{"compound": "NbBr5(ads) on NbSi2(10-12) (Si-term., 3.3 N(CH3)2/nm² preadsorbed)", "system": "1.53 nm² cell", "method": "rev-vdW-DF2", "remark": "this method missed its lab check on clean surfaces; the layer rearranges into a higher form than its reference, and a lower one may exist; it may split as it lands; the search may have missed a lower arrangement of the layer", "Ead (negative = bound) [eV]": -1.50}
{"compound": "interstitial oxygen near the SiO2/Si(111) heterointerface", "system": "0.9 Å into the Si from interface 1, bonded to 2 Si at charge 0", "method": "DFT (r2SCAN)", "remark": "one site in one model; shallow levels aren't counted; the defect moves or rebonds away from this site", "equilibrium charge state for any Fermi level position in the Si gap [e]": 0.00}
{"compound": "cubic boron arsenide", "space_group": "F-43m", "system": "(Be_{B} + H_{i}) complex, in its lowest form at each charge", "method": "DFT (r2SCAN)", "remark": "not checked against measurements", "lowest eigenvalue of the elastic dipole tensor in charge state 0 (positive for lattice expansion) [eV]": 6.7, "intermediate principal elastic dipole component, charge 0 (sign convention: positive = expansive) [eV]": 9.0, "largest eigenvalue of the defect force-dipole tensor at charge 0 (positive when the defect expands the lattice) [eV]": 9.2}
{"compound": "bare Ge(100), with buckled dimers (p(2×2))", "system": "surface Ge atom (bonded to 3 Ge, and to C of the adsorbate; 0.7 Å below the adsorbate-free surface's top heavy atom) beside intact adsorbed CO, coverage 0.78 per nm²", "method": "r²SCAN ΔSCF on r²SCAN+rVV10 geometries", "remark": "a 3p hole stands in for the 3d one", "Ge 3d5/2 BE (vs. E_vac of the adsorbate-free surface, one-point calibration to experiment) [eV]": 34.32, "germanium 3d5/2 core-electron binding energy shift (ΔCEBE) from the same level in the substrate [eV]": 0.52, "initial-state term of ΔEB(Ge 3d5/2) relative to the substrate line [eV]": 0.29, "final-state contribution to the Ge 3d5/2 core-level shift relative to the substrate peak [eV]": 0.23}